formula & case & theory & remark & result \\
\hline
P-substituted 4H-SiC (P63mc, dopant concentration 3.8×10²⁰ cm⁻³, 0.781% of Si positions) & periodic array of neutral dopants, site beside 4 C (quasi-cubic), at the undoped r2SCAN lattice, site symmetry 3m & r2SCAN & not checked against measurements; another form is close in energy, and other methods may prefer it & average bond length around P 1.822 Å; distance from P to its closest neighboring atom 1.822 Å; maximum nearest-neighbor (NN) distance d_max of P 1.823 Å; displacement Δr of P relative to the host lattice site 0.00 Å; average nearest-neighbor distance of the replaced atom in the undoped crystal 1.885 Å; average relative lattice constant change expected on relaxing the supercell -0.024 % \\
InAs (F-43m) with P on 6.25% of the As sites (1.1×10²¹ cm⁻³) & periodic array of neutral dopants, at the undoped r2SCAN+rVV10 lattice, site symmetry -43m & r2SCAN & not checked against measurements & average bond length around P 2.574 Å; displacement Δr of P relative to the host lattice site 0.00 Å; average nearest-neighbor distance of the replaced atom in the undoped crystal 2.634 Å \\
P-doped Si3Ge (P-4m2, 6.25% of Ge sites substituted, 7.5×10²⁰ cm⁻³) & ordered alloy, periodic neutral dopants on -42m-symmetry sites, pristine r2SCAN cell & r2SCAN & not checked against measurements & average bond length around P 2.351 Å; displacement Δr of P relative to the host lattice site 0.00 Å; average nearest-neighbor distance of the replaced atom in the undoped crystal 2.396 Å \\
heavily doped SiGe (F-43m) with 0.926% substitution of Ge by P ([P] = 2.2×10²⁰ cm⁻³) & ordered alloy, periodic neutral dopants on -43m-symmetry sites, pristine r2SCAN cell & r2SCAN & not checked against measurements & average bond length around P 2.355 Å; displacement Δr of P relative to the host lattice site 0.00 Å; average nearest-neighbor distance of the replaced atom in the undoped crystal 2.402 Å \\